Sr2AgB2S6 [C2/m, No. 12] / DFT (PBEsol) / density of states within about 0.4 eV of the Fermi level: 0.135 states/eV per atom
VCl2I [Cmcm, No. 63] / r2SCAN+rVV10 / density of states within about 0.4 eV of the Fermi level: 0.391 states/eV per atom / spin polarisation near the Fermi level: 99.55 % / largest spin moment on one atom: 1.864 μB
Pt4Sn [C2/c, No. 15], neutral Pt antisite on the Sn site, 30-site supercell / HSE06 hybrid DFT / density of states within about 0.4 eV of the Fermi level: 0.513 states/eV per atom
Au3InGaSn [P2_1/m, No. 11], neutral Sn antisite on the Ga site, 24-site supercell / DFT (PBEsol) / density of states within about 0.4 eV of the Fermi level: 0.338 states/eV per atom
Ba6GaSb2 [P31m, No. 157] / DFT (PBEsol) / density of states within about 0.4 eV of the Fermi level: 0.982 states/eV per atom
TiTa2NbC4 [P4/mmm, No. 123], neutral Nb antisite on the Ti site, 32-site supercell / HSE03 / density of states within about 0.4 eV of the Fermi level: 0.281 states/eV per atom
ScZrCu4Ga2 [P-6m2, No. 187] / HSE06 hybrid DFT / density of states within about 0.4 eV of the Fermi level: 0.323 states/eV per atom
Y8BTe4S3 [R-3m, No. 166], C replacing S, 1 in every 6 substituted / DFT-LDA / density of states within about 0.4 eV of the Fermi level: 0.341 states/eV per atom